Calculated properties

The C_{O}–S_{O} complex in low quartz (silica) (net charge 0 e) was studied in r²SCAN (remark: such values missed their lab check), where its O 1s EB(defective) − EB(pristine) in the initial-state picture for an atom 3.5 Å from the defect centre equals 0.31 eV, its O 1s EB(defective) − EB(pristine) in the initial-state picture for an atom 3.6 Å from the defect centre equals -0.10 eV, its O 1s EB(defective) − EB(pristine) in the initial-state picture for an atom 3.9 Å from the defect centre equals 0.23 eV, its O 1s EB(defective) − EB(pristine) in the initial-state picture for an atom 4.0 Å from the defect centre equals 0.36 eV, its O 1s EB(defective) − EB(pristine) in the initial-state picture for an atom 4.1 Å from the defect centre equals 0.43 eV and its O 1s EB(defective) − EB(pristine) in the initial-state picture for an atom 4.6 Å from the defect centre equals 0.45 eV.

A S_{O} center in m-hafnium oxide (q = +2, 3-fold coordinated O site, host O–Hf bond lengths 2.04–2.14 Å) was studied in r²SCAN (remark: such values missed their lab check), where its O 1s EB(defective) − EB(pristine) in the initial-state picture for an atom 4.3 Å from the defect centre equals 0.58 eV and its O 1s EB(defective) − EB(pristine) in the initial-state picture for an atom 4.6 Å from the defect centre equals 0.58 eV.